First-principles data

According to LC-ωPBE-D3(BJ)/SMD//B3LYP-D4, the wet-etch step in which HF and H3O⁺ in water jointly break the Ge-O bond of the GeO2 cluster model Ge(OGeH3)(OH)2-OGeH3 (3 more waters included explicitly, 1 mol dm⁻³ etchant with its components already associated, proceeds associatively) (remark: this method missed its lab check) has a free energy of the pre-reaction complex with respect to the isolated reactants at 25 °C of 17.2 kJ mol⁻¹, a free energy of TS1 (Ge–F formation with H transfer) relative to the isolated reactants at 25 °C of 35.8 kJ mol⁻¹, a ΔG of the first intermediate (adduct) vs. separated reactants at 25 °C of 9.3 kJ mol⁻¹, a G_rel of intermediate 2 (adduct, 25 °C, reference: reactants at infinite separation) of 7.5 kJ mol⁻¹, a ΔG of TS2 vs. separated reactants (Ge–O cleavage, 25 °C) of 17.7 kJ mol⁻¹ and a free energy of the product complex with respect to the isolated reactants at 25 °C of 10.3 kJ mol⁻¹. According to LC-ωPBE-D3(BJ)/SMD//B3LYP-D4, the SiH(SiH3)2-SiH3 + HO2⁻ reaction in water (Si–Si bond oxidation, silicon cluster model) (stepwise oxidation mechanism, 2 additional explicit waters, etchant concentration 1 mol/L) (remark: this method missed its lab check) has a free energy of the pre-reaction complex with respect to the isolated reactants at 25 °C of 33.3 kJ mol⁻¹, a relative Gibbs energy of TS1 (Si-O formation, 25 °C, separated reactants taken as zero) of 39.9 kJ mol⁻¹, a Gibbs energy change on forming the intermediate (bond not yet broken) from the isolated reactants at 25 °C of 33.8 kJ mol⁻¹, a free energy of the second transition state (Si–O bond forming, Si–Si and O–O bonds breaking, hydrogen transfer) with respect to the isolated reactants at 25 °C of 85.0 kJ mol⁻¹ and a free energy of the product complex with respect to the isolated reactants at 25 °C of -468.6 kJ mol⁻¹. According to ωB97M-V/SMD//B3LYP-D4, the aqueous cleavage of the Si-Ge bond of Si(OH)-Ge at a corner of a ten-atom cage cut from silicon and capped with H, as on a (111) face, with Si elsewhere (a cluster model of SiGe) by HF2⁻ (explicit solvation by 3 further H2O, 1 mol dm⁻³ etchant, by an associative mechanism) (remark: this method missed its lab check) has a free energy of the pre-reaction complex with respect to the isolated reactants at 25 °C of 17.5 kJ mol⁻¹, a relative Gibbs energy of TS1 (Si-F formation, 25 °C, separated reactants taken as zero) of 43.9 kJ mol⁻¹, a ΔG of the first intermediate (adduct) vs. separated reactants at 25 °C of 32.5 kJ mol⁻¹, a G(INT2) − G(separated reactants) at 25 °C (bond broken, new group on the center) of 33.4 kJ mol⁻¹, a TS3 free energy referenced to the free reactants (H transfer, 25 °C) of 48.5 kJ mol⁻¹ and a free energy of the product complex with respect to the isolated reactants at 25 °C of -39.2 kJ mol⁻¹. At the LC-ωPBE-D3(BJ)/SMD//B3LYP-D4 level, OH⁻-driven scission of the Ge–O bond of Ge(GeH3)(OH)2–OGeH3, a cluster model of native germanium oxide, in aqueous solution (explicit solvation by 3 further H2O, 1 mol dm⁻³ etchant, by an associative mechanism) (remark: this method missed its lab check) shows a free energy of the pre-reaction complex with respect to the isolated reactants at 25 °C of 17.6 kJ mol⁻¹, a relative Gibbs energy of TS1 (Ge-O formation, 25 °C, separated reactants taken as zero) of 40.1 kJ mol⁻¹, a Gibbs free energy of the intermediate (adduct) relative to the separated reactants at 25 °C of 19.1 kJ mol⁻¹, a ΔG of TS2 vs. separated reactants (Ge–O cleavage, 25 °C) of 37.5 kJ mol⁻¹ and a free energy of the product complex with respect to the isolated reactants at 25 °C of 7.7 kJ mol⁻¹.